β-cristobalite SiO₂ (No. 122), under biaxial strain of +4.5% in the (110) plane, other dimensions fixed by DFT-HSE06 → calculated band-gap energy 7.12 eV [measured: unstrained SiO2 (phase not stated): band gap 9.0 eV (300 K)]